With r2SCAN+U+rVV10, we obtain for γ-FeO(OH) in Cmc2₁, no. 36 a Curie Weiss temperature of -456 K. Measurements on FeO(OH) (β, I4/m) find a Curie-Weiss temperature of -640 K. Calculations on CaY3Zn4 in P4/mmm with r²SCAN yield an interband ε2 (0.5 eV) of 50, an interband ε2 (0.75 eV) of 24, an interband ε2 (1 eV) of 16, an interband ε2 (1.25 eV) of 11, an interband ε2 (1.5 eV) of 13 and an interband ε2 (2 eV) of 16. With r²SCAN, we obtain for LiVO2F2 in P21/c an energy above hull of 12 meV/atom, a cohesive energy of 5.12 eV/atom and a density of 3.43 g/cm³. With r²SCAN, we obtain for LaZnGaAl2 in I-4m2 a colour CIELAB (L*) of 82, a colour CIELAB (a*) of 2, a colour CIELAB (b*) of -3 and a colour CIELAB (C*) of 3. With r2SCAN+rVV10 shifted to the HSE06 gap, we obtain for orthorhombic CsNaAg₂Cl₄ in I222, no. 23 a refractive index at long wavelengths of 1.76, an electronic permittivity of 3.09, a refractive index at 589 nm of 1.79, a birefringence at long wavelengths of 0.057, a birefringence at 589 nm of 0.058 and a Abbe number of 28. Calculations on monoclinic ThTe₂I₂ in C2/m, no. 12 with r2SCAN+rVV10 yield a field gradient Vzz (Th) of -2.83 ×10²¹ V/m², a field gradient's asymmetry (Th) of 0.47, a quadrupole coupling size (Th) of 213 MHz, a highest NQR line (Th) of 61.3 MHz, a field gradient Vzz (I) of -15.8 ×10²¹ V/m² and a field gradient's asymmetry (I) of 0.86. Calculations on triclinic BaBiO(AsO₄) in P1̄, no. 2 with r2SCAN shifted to the HSE06 gap yield an onset of direct absorption at 1 per μm of 4.95 eV, a computed onset above band gap of 0.20 eV, an onset of direct absorption at 10 per μm of 5.19 eV, a direct absorption at 589 nm of 0.00 per μm and an efficiency of an ideal solar cell 0.5 μm thick by direct absorption of 0.0 %. With r2SCAN+rVV10, we obtain for monoclinic VOF₃ in Pc, no. 7 a bulk over shear modulus of 1.53, a longitudinal sound speed of 3.54 km/s, a transverse sound speed of 2.09 km/s, a mean sound speed of 2.32 km/s, a Debye temperature of 300 K and a minimum lattice thermal conductivity of 0.81 W/(m K). Calculations on Rb2Mg3CdF12 in R-3m with r²SCAN yield a quadrupole coupling size (Mg) of 8.24 MHz, a highest NQR line (Mg) of 2.42 MHz, a field gradient Vzz (Cd) of 5.00 ×10²¹ V/m² and a field gradient's asymmetry (Cd) of 0.00. With r²SCAN, we obtain for orthorhombic ZrRhGe₂ in Pbam, no. 55 a mean Bader charge (Zr) of 1.50 e, a mean Bader charge (Rh) of -0.73 e and a mean Bader charge (Ge) of -0.39 e. Calculations on orthorhombic CuZnAuO₄ in Imma, no. 74 with r²SCAN yield a distance to the next valence band of 0.09 eV. Calculations on tetragonal Y₂NiRh₃Ga₄ in P4̄m2, no. 115 with r²SCAN yield an electrons per atom (filled shells, Y 4d) of 1.8, a band centre from the Fermi level (filled shells, Y 4d) of -2.73 eV, an electrons per atom (filled shells, Ni 3d) of 8.9, a band centre from the Fermi level (filled shells, Ni 3d) of -1.93 eV, an electrons per atom (filled shells, Rh 4d) of 8.4 and a band centre from the Fermi level (filled shells, Rh 4d) of -2.71 eV. With r²SCAN, we obtain for tetragonal Y₂Ru₅Ga₉ in I4/mmm, no. 139 a bulk modulus of 152 GPa. With HSE, we obtain for rhombohedral ZrNF in R3̄m, no. 166 a computed band gap of 3.2 eV. Calculations on orthorhombic CaNiPt in Imma, no. 74 with r²SCAN yield a mean Bader charge (Ca) of 1.34 e, a mean Bader charge (Ni) of -0.24 e and a mean Bader charge (Pt) of -1.11 e. Calculations on monoclinic InSI in P2₁/c, no. 14 with r2SCAN+rVV10 shifted to the HSE06 gap yield a refractive index at 589 nm (at 14° from a) of 2.40, a refractive index at 589 nm (at 38° from c) of 2.47 and a refractive index at 589 nm (along b) of 2.50.